First-principles data

Task: estimate the r2SCAN meta-GGA result for a Ga atom (bonded to 4 O; 2.83 Å from the defect) at an O vacancy holding one H (charge +1; as H on metal; the missing O was bonded to 2 Ga and 1 Zn; nearest metals Ga at 1.8 Å, Zn at 2.0 Å, Ga at 2.8 Å, In at 2.9 Å and In at 3.4 Å) in InGaZnO₄ (amorphous) (remark: such values missed their lab check; a learned potential made the glass; includes a lasting rearrangement of the glass; the sign means little, as η is near 1).
Answer: nuclear quadrupole coupling constant C_Q of ⁷¹Ga 17.9 MHz and quadrupolar asymmetry parameter ηQ 0.94